We ran r²SCAN on Cu₈Zn₂Si (C2/m, monoclinic) and found that its ⟨q_Bader⟩(Cu) is -0.06 e, its ⟨q_Bader⟩(Zn) is 0.20 e and its ⟨q_Bader⟩(Si) is 0.06 e.
We ran r²SCAN on PrTm₃S₆ (P2₁/m, monoclinic) and found that its ⟨q_Bader⟩(Pr) is 1.97 e, its ⟨q_Bader⟩(Tm) is 1.99 e and its ⟨q_Bader⟩(S) is -1.33 e.
We ran r²SCAN on CaAuO₂ (C2/m, monoclinic) and found that its ⟨q_Bader⟩(Ca) is 1.60 e, its ⟨q_Bader⟩(Au) is 0.70 e and its ⟨q_Bader⟩(O) is -1.15 e.
We ran r²SCAN on ScHfCoSi2 (C2/m) and found that its ⟨q_Bader⟩(Sc) is 1.55 e, its ⟨q_Bader⟩(Hf) is 1.34 e, its ⟨q_Bader⟩(Co) is -0.83 e and its ⟨q_Bader⟩(Si) is -1.03 e.
When MgPdAu₂ (I4̄m2, tetragonal) is calculated with r²SCAN, the ⟨q_Bader⟩(Mg) is 1.64 e, the ⟨q_Bader⟩(Pd) is -0.39 e and the ⟨q_Bader⟩(Au) is -0.62 e.
We ran r²SCAN on Hf2ZrNb (P4/mmm) and found that its ⟨q_Bader⟩(Hf) is 0.22 e, its ⟨q_Bader⟩(Zr) is 0.35 e and its ⟨q_Bader⟩(Nb) is -0.79 e.
When ZnIn2SnSb4 (I-42m) is calculated with r2SCAN+rVV10, the ⟨q_Bader⟩(Zn) is 0.35 e, the ⟨q_Bader⟩(In) is 0.50 e, the ⟨q_Bader⟩(Sn) is 0.39 e and the ⟨q_Bader⟩(Sb) is -0.44 e.
We ran r2SCAN+rVV10 on Rb₂MnS₃ (Cmce, orthorhombic) and found that its ⟨q_Bader⟩(Rb) is 0.82 e, its ⟨q_Bader⟩(Mn) is 1.21 e and its ⟨q_Bader⟩(S) is -0.95 e.
When Ce2N2Te (I4/mmm) is calculated with r²SCAN, the ⟨q_Bader⟩(Ce) is 1.97 e, the ⟨q_Bader⟩(N) is -1.43 e and the ⟨q_Bader⟩(Te) is -1.09 e.
When CaEuAu₂Bi₂ (P3m1, trigonal) is calculated with r2SCAN+rVV10, the ⟨q_Bader⟩(Ca) is 1.42 e, the ⟨q_Bader⟩(Eu) is 1.33 e, the ⟨q_Bader⟩(Au) is -0.95 e and the ⟨q_Bader⟩(Bi) is -0.42 e.
When V₆MnRh (Amm2, orthorhombic) is calculated with r²SCAN, the ⟨q_Bader⟩(V) is 0.44 e, the ⟨q_Bader⟩(Mn) is -0.80 e and the ⟨q_Bader⟩(Rh) is -1.81 e.
When BaCa₂WN₄ (Pbca, orthorhombic) is calculated with r²SCAN, the ⟨q_Bader⟩(Ba) is 1.43 e, the ⟨q_Bader⟩(Ca) is 1.50 e, the ⟨q_Bader⟩(W) is 2.25 e and the ⟨q_Bader⟩(N) is -1.67 e.